NiRhVO5 in C2/c; r2SCAN+U; formation energy -1.6 eV per atom